Computed values

Ba8Rh2AsP in #2 was studied in optPBE-vdW (remark: doubtful: it includes the strain energy of another functional's geometry), where its E_form equals -0.57 eV/atom.

Within HSE06, Y2ScTi3Pt3 in Amm2 (remark: doubtful: it includes the strain energy of another functional's geometry) is found to have an E_form of -0.93 eV/atom.

Within r2SCAN, Ge2Sn2SeSTe2 in Pm (remark: doubtful: it includes the strain energy of another functional's geometry) is found to have an E_form of -0.19 eV/atom.

Within PET-OMAD-S (machine-learned potential), BaZn2Sb2 in #164 is found to have an E_form of -0.48 eV/atom.

LaAg4Sn in F-43m was studied in PBEsol, where its E_form equals -0.26 eV/atom.

Within PET-OMat-S+D3(BJ) (machine-learned potential), HfSn2S4Se2 in #12 is found to have an E_form of -0.79 eV/atom.

Ti2PtGe2 in #127 was studied in r2SCAN, where its E_form equals -0.70 eV/atom.

Sc3Pd2In3 in P-62m was studied in r2SCAN, where its E_form equals -0.78 eV/atom.

Within MACE-MPA-0 (machine-learned potential), MnSnSe4 in #12 (remark: doubtful: it includes the strain energy of another functional's geometry) is found to have an E_form of -0.39 eV/atom.

Within BLYP, IrCoGe4 in #123 (remark: doubtful: it includes the strain energy of another functional's geometry) is found to have an E_form of 0.09 eV/atom.

Within r²SCAN+D3(BJ), Bi2Sb3GaTe9 in #8 is found to have an E_form of -0.18 eV/atom.

Within N12, InAl3As2Sb2 in #8 is found to have an E_form of -0.10 eV/atom.

Al2In4N4SbP in #8 was studied in vdW-DF-cx, where its E_form equals -0.29 eV/atom.

In5Ga3NAs7 in #146 was studied in PBEsol, where its E_form equals -0.04 eV/atom.

Within PBEsol, CsKSiH6 in #216 is found to have an E_form of -0.22 eV/atom.

Within r2SCAN, In8Al4P6Sb5As in #8 is found to have an E_form of -0.32 eV/atom.

Sc2Co4MgZn in #38 was studied in MACE-MPA-0 (machine-learned potential), where its E_form equals -0.13 eV/atom.

Within PBEsol, Sc4Hf5ZrCo4 in #1 is found to have an E_form of -0.25 eV/atom.

Within PET-MAD-S 1.6+D3(BJ) (machine-learned potential), Bi4SeS2Te3 in #6 is found to have an E_form of -0.40 eV/atom.

Bi2Si2O7 in #12 was studied in r2SCAN, where its E_form equals -2.24 eV/atom.

Within SOGGA, Rh2Ni3 in #71 (remark: doubtful: it includes the strain energy of another functional's geometry) is found to have an E_form of 0.07 eV/atom.

Within HSE06, YbCeSe3 in #63 (remark: doubtful: it includes the strain energy of another functional's geometry) is found to have an E_form of -1.88 eV/atom.

SrCaHgAs2 in #36 was studied in HSE06, where its E_form equals -1.02 eV/atom.

IrNi2Sb6 in P-31m was studied in MACE-MPA-0 (machine-learned potential), where its E_form equals -0.21 eV/atom.